Simulation summary

an interstitial O₂ molecule in amorphous In-Ga-Zn oxide (In:Ga:Zn = 1:3:6) (void-adjacent site where it sits as triplet O₂ in charge state 0, neither O bonded to a metal, EF at the CBM, relative to O₂ gas) was studied in HSE06 (relaxed in HSE06) (remark: a learned potential made the glass; not checked against measurements, and a related check on crystals missed; without dispersion; one site in one model), where its E_f (q = 0) equals 0.39 eV, its E_f (q = -1) equals 0.05 eV and its E_f (q = -2) equals -0.68 eV.
Within RPBE//r2SCAN+rVV10, the etch step (*Si)2(*SiH)SiH + HCl(g) → (*Si)2SiHCl + *SiH2 (HCl breaking the Si-Si dimer bond; doped with As; As in place of a subsurface Si, two bonds from the site) on dimerized Si(100)-(2×1) with one terminal Si-H bond per dimer atom (simulation cell of 1.18 nm²) (remark: r2SCAN+rVV10 missed its lab check on barriers; a state is metallic, and so sensitive to the k-mesh; for very heavy doping, and the dopant's effect is uncertain by about 0.1 eV) is found to have an intrinsic activation barrier (referenced to the adsorbed reactants) of 1.29 eV, a barrier height relative to the separated reactants of 1.36 eV, a backward barrier of 1.67 eV and an overall reaction barrier, taken as the greatest climb from any state to one after it of 1.36 eV.